compound	case	functional	remark	net spin magnetic moment in charge state 0 [Bohr magnetons]	largest local magnetic moment by Hirshfeld analysis, on C, charge state 0 [Bohr magnetons]
a Si vacancy with added 3 H near the interface of nitrided SiO2 on 4H-SiC(11-20)	2.2 Å into the 4H-SiC from interface 1	HSE06 hybrid DFT	one site in one model	1	0.58